Calculated properties

Au₆PdSn in I4/mmm, #139 by r2SCAN+D3(BJ)-ATM → volume 17.5 Å³/atom
MgZnGe in P63/mmc by hybrid DFT (HSE06) → bulk modulus 55 GPa
CaMgMo₂N₆ in P1, #1, +2% biaxial strain parallel to (010), zero out-of-plane strain by DFT (r2SCAN) → hole mass (harmonic mean over directions) 1.163 m_e, energy relative to the unstrained cell 7.550 meV/atom, mean in-plane stress, positive in tension 4.537 GPa
Cl₄PbRb₂ in C2/m, #12 by DFT (r2SCAN) → volume 32.4 Å³/atom
Pt₂S₂SeTe in P2₁/m, #11, P = 0.5 GPa by rMS-RPBEl → density of states within about 0.4 eV of the Fermi level 0.207 states/eV per atom
MoPd in Pmma, #51, +4.5% biaxial strain parallel to (100), zero out-of-plane strain by OFR2 → density of states within about 0.2 eV of the Fermi level 0.894 states/eV per atom, mean Fermi velocity 3.313 10⁵ m/s
AlGa₃Zr₄ in Pmm2, #25 by hybrid DFT (HSE06) → lowest optical phonon at the zone centre (negative if imaginary) 67.81 cm⁻¹
Mn₄PtRh in F4̄3m, #216 by PET-OMat-S (machine-learned potential) (remark: not the ground state) → shear modulus (Hill average) 85.19 GPa, Young's modulus (Hill average) 221.2 GPa, elastic constant C11 277.3 GPa, elastic constant C12 135.7 GPa, elastic constant C44 96.41 GPa, Poisson's ratio (Hill average) 0.298